Simulation summary

cubic silver lithium scandium chloride (Ag2LiScCl6) (Fm-3m) (at 4.5 gigapascals) was studied in AM05, where its electron band mass equals 0.33 m0. trigonal ordered Cd0.5Zn0.5Te (P3m1) ((0001) in-plane biaxial strain of +1%) was studied in PBEsol, where its electron band mass equals 0.06 m0. tetragonal tin magnesium oxide (Sn5MgO6) (P4mm) was studied in LDA, where its electron band mass equals 0.33 m0. LaTiNO2 (Pmma) (at 15 GPa) was studied in LDA, where its electron band mass equals 0.44 m0. ZnSn5O6 (Cm) was studied in r²SCAN+rVV10, where its electron band mass equals 0.31 m0. Within LDA, low-cristobalite GaPO4 (uniaxial strain ∥ [010]: +1.6%) is found to have an electron band mass of 0.55 m0. Within r2SCAN, AuAlO2 (R-3m) is found to have an electron band mass of 0.57 m0. Within PBEsol, orthorhombic ordered Sn0.25Si0.75O2 (Immm) ((001) in-plane biaxial strain of -3%, no out-of-plane cell relaxation) is found to have an electron band mass of 0.38 m0. monoclinic lanthanum lithium gallium oxide (La4LiGaO8) (C2/m) was studied in PBE, where its electron band mass equals 0.93 m0. Within PBEsol, Cs2LiGaCl6 (R-3m) is found to have an electron band mass of 0.77 m0. Within GLLB-SC, trigonal ordered Ga0.5Al0.5N (P3m1) ((0001) in-plane biaxial strain of +0.8%) is found to have an electron band mass of 0.26 m0. Ge2Ga2O5 (P-3m1) (at 1 GPa) was studied in rev-vdW-DF2, where its electron band mass equals 0.96 m0.